First-principles data

We ran r2SCAN+rVV10 on the band of the antisymmetric C-H stretch of CH3 bonded to C (8 modes per cell) at the reacting site after the step O-SiMe3* + [AlMe2(OiPr)]2 → O-Al2Me3(OiPr)2* + SiMe4 (earlier: SiMe3(NMe2) binds at O-H and loses NMe2 as HNMe2) on α-cristobalite SiO$_{2}$(101) surface with 4.9 single silanol groups per nm² (1.6 nm² surface cell) (remark: such values missed their lab check in r2SCAN+rVV10; the product may have lower forms) and found that its ω$_{harm}$ (lowest mode of the band) is 3089 1/cm and its ν̃_harm of the band's highest-wavenumber component is 3120 1/cm.